Simulation summary

| crystal | symmetry | case | theory | result |
|---|---|---|---|---|
| SnTa3Te6 | No. 193 | tin-119 Mössbauer spectra | r2SCAN+rVV10 | isomer shift against CaSnO3 or SnO2 (Sn) 3.59 mm/s; quadrupole splitting (Sn) -0.30 mm/s; field gradient Vzz (Sn) 3.64 ×10²¹ V/m²; field gradient's asymmetry (Sn) 0.00 |
| LuCd3 | No. 63 | - | r²SCAN | mean Bader charge (Lu) 1.47 e; mean Bader charge (Cd) -0.49 e |